crystal  symmetry  theory  remark  result
ordered RbHg₀.₅Zn₀.₅F₃  Fm3̄m, No. 225  PBEsol  -  shear modulus (Hill average) 22.65 GPa; Young's modulus (Hill average) 61.17 GPa; elastic constant C11 112.3 GPa; elastic constant C12 46.16 GPa; elastic constant C44 17.51 GPa
Cu₇Ag  Fm3̄m, No. 225  MACE-MPA-0 (machine-learned potential)  -  shear modulus (Hill average) 44.97 GPa; Young's modulus (Hill average) 120.4 GPa; elastic constant C11 154.1 GPa; elastic constant C12 109.6 GPa; elastic constant C44 71.86 GPa; Poisson's ratio (Hill average) 0.339
Mg2Cd3SSe4  R3m  PET-MAD-S 1.6 (machine-learned potential)  -  shear modulus (Hill average) 16.80 GPa; Young's modulus (Hill average) 45.35 GPa; elastic constant C11 77.17 GPa; elastic constant C12 38.63 GPa; elastic constant C13 34.35 GPa; elastic constant C33 83.88 GPa
In₄Al₂AsPSb₄  C2, No. 5  SevenNet-0+D3(BJ) (machine-learned potential)  -  shear modulus (Hill average) 14.06 GPa; Young's modulus (Hill average) 38.53 GPa; highest zone-centre vibration of the computed cell 335.7 cm⁻¹; energy of mixing from In2AlPSb2 and In2AlAsSb2 in the Imm2 structure 0.388 meV/atom; Poisson's ratio (Hill average) 0.370; Vickers hardness (empirical estimate) 2.123 GPa
Ru₂Co₂Ni  P2/m, No. 10  r2SCAN  doubtful  shear modulus (Hill average) 113.6 GPa; Young's modulus (Hill average) 294.6 GPa; highest zone-centre vibration of the computed cell 279.5 cm⁻¹; energy of mixing from Ru2Co3 and Ru2Ni3 in the R-3m structure -5.737 meV/atom; Poisson's ratio (Hill average) 0.297; longitudinal speed of sound in a polycrystal 6.161 km/s
ordered Bi₂Te₁.₅S₁.₅  Pmn2₁, No. 31  PET-OMAD-S+D3(BJ) (machine-learned potential)  doubtful: it relaxed to a cell whose proportions differ from the given one's by over 8%  shear modulus (Hill average) 15.05 GPa; Young's modulus (Hill average) 39.17 GPa; highest zone-centre vibration of the computed cell 255.0 cm⁻¹; energy of mixing from Bi2S3 and Bi2Te3 in the Pnma structure 69.54 meV/atom; Poisson's ratio (Hill average) 0.302; longitudinal speed of sound in a polycrystal 2.594 km/s
ScV3O6  R3  MACE-MPA-0 (machine-learned potential)  -  shear modulus (Hill average) 68.50 GPa; Young's modulus (Hill average) 183.5 GPa; highest zone-centre vibration of the computed cell 681.3 cm⁻¹; energy of mixing from V2O3 and Sc2O3 in the R-3c structure 9.306 meV/atom; Poisson's ratio (Hill average) 0.339; longitudinal speed of sound in a polycrystal 7.958 km/s
La2YCd  P4/mmm  PET-OMAD-S (machine-learned potential)  -  shear modulus (Hill average) 17.60 GPa; Young's modulus (Hill average) 45.94 GPa; elastic constant C11 54.91 GPa; elastic constant C12 29.37 GPa; elastic constant C13 29.15 GPa; elastic constant C33 70.50 GPa
SrPd2Au  R-3m  PET-OMAD-S (machine-learned potential)  -  shear modulus (Hill average) 25.67 GPa; Young's modulus (Hill average) 67.20 GPa; elastic constant C11 164.7 GPa; elastic constant C12 64.24 GPa; elastic constant C13 11.01 GPa; elastic constant C33 80.47 GPa
Co₄AgRuAl₄  P2/m, No. 10  SevenNet-0 (machine-learned potential)  -  shear modulus (Hill average) 35.71 GPa; Young's modulus (Hill average) 99.72 GPa; highest zone-centre vibration of the computed cell 371.7 cm⁻¹; energy of mixing from Co2AgAl2 and Co2RuAl2 in the R-3m structure 10.67 meV/atom; Poisson's ratio (Hill average) 0.396; longitudinal speed of sound in a polycrystal 5.555 km/s
SrS₂  I4/mcm, No. 140  PET-OMAD-S (machine-learned potential)  -  shear modulus (Hill average) 29.62 GPa; Young's modulus (Hill average) 74.51 GPa; elastic constant C11 81.44 GPa; elastic constant C12 49.09 GPa; elastic constant C13 27.90 GPa; elastic constant C33 89.36 GPa
Rb₂PN₅  Fmmm, No. 69  PBEsol  -  shear modulus (Hill average) 9.22 GPa; Young's modulus (Hill average) 23.89 GPa; highest zone-centre vibration of the computed cell 2071 cm⁻¹; energy of mixing from RbN3 and RbP3 in the I4/mcm structure 114.0 meV/atom; Poisson's ratio (Hill average) 0.296; longitudinal speed of sound in a polycrystal 3.323 km/s